Simulation summary

interstitial H in amorphous In-Ga-Zn oxide (In:Ga:Zn = 5:1:6) (mean over 3 sites with 2 In around the site) was studied in DFT-HSE06 (remark: a learned potential made the glass; probably too shallow; leaves out levels buried in the valence band), where its ε_occ(H) − E_CBM, q = -1 equals -1.70 eV.
Within DD-PBE0, interstitial H in amorphous In-Ga-Zn-O with an In:Ga:Zn atomic ratio of 1:2:1 (mean over sites) (remark: a learned potential made the glass; leaves out levels buried in the valence band, so may be too shallow) is found to have an ε_occ(H) − E_CBM, q = -1 of -3.34 eV.
Within DD-PBE0, interstitial H in amorphous In-Ga-Zn oxide (In:Ga:Zn = 1:3:2) (mean over sites) (remark: a learned potential made the glass; leaves out levels buried in the valence band, so may be too shallow) is found to have an ε_occ(H) − E_CBM, q = -1 of -3.37 eV.
Within HISS, interstitial H in amorphous In-Ga-Zn-O with an In:Ga:Zn atomic ratio of 3:2:1 (mean over sites) (remark: a learned potential made the glass; leaves out levels buried in the valence band, so may be too shallow) is found to have an ε_occ(H) − E_CBM, q = -1 of -2.74 eV.
Within DFT-r2SCAN, interstitial H in amorphous In-Ga-Zn oxide (In:Ga:Zn = 3:1:2) (mean over sites) (remark: a learned potential made the glass; probably too shallow; leaves out levels buried in the valence band, so may be too shallow) is found to have an ε_occ(H) − E_CBM, q = -1 of -0.93 eV.
Within DFT-r2SCAN, hydrogen interstitial (H_i) in low-density amorphous InGaZnO₄, density 4.75 g/cc (mean over sites) (remark: a learned potential made the glass; probably too shallow; only 16 of 32 sites gave a value; leaves out levels buried in the valence band, so may be too shallow) is found to have an ε_occ(H) − E_CBM, q = -1 of -1.18 eV.
interstitial H in amorphous In-Ga-Zn-O with an In:Ga:Zn atomic ratio of 2:1:1 (mean over sites) was studied in HISS (remark: a learned potential made the glass; leaves out levels buried in the valence band, so may be too shallow), where its ε_occ(H) − E_CBM, q = -1 equals -2.67 eV.